{"compound": "a free-standing (111) film of 2 cation layers cut from polar orthorhombic (Pca21) Hf0.5Zr0.5O2", "system": "polar axis c, Hf and Zr in alternate planes, in-plane lattice relaxed, with areas as cut, bare, faces named by its polarization as cut", "method": "LDA on r2SCAN+rVV10 geometries", "remark": "not checked against measurements", "relative energy of the parent bulk polymorph, referenced to bulk monoclinic P21/c [meV per cation]": 43.3}
{"compound": "slab model of the orthorhombic Pca21 ZrO2 (101) surface (free-standing, 8 cation layers)", "system": "c is the polar axis, no adsorbates, in-plane lattice allowed to relax, areas and surface polarity labels refer to the as-cut slab", "method": "HSE06 on r2SCAN+rVV10 geometries", "remark": "not checked against measurements", "relative energy of the parent bulk polymorph, referenced to bulk monoclinic P21/c [meV per cation]": 62.7}